Computed values

Within r2SCAN, In1 Ti1 Zr2 [P4/mmm, tetragonal] is found to have a theoretical density of 6.700 g/cc, a mean nearest-neighbour (NN) spacing of 3.044 Å, a lattice parameter along the a axis of 3.076 Å, a c-axis lattice parameter of 9.038 Å and an average In-site bond length (12 nearest neighbors) of 3.188 Å.
Ir1 Rh1 Ta1 Zn1 [I-4m2, tetragonal] (+1.5% uniaxial strain along [001]) was studied in PET-OMat-S (machine-learned potential) (remark: without LO-TO splitting), where its ω_max(Γ) equals 193 cm-1.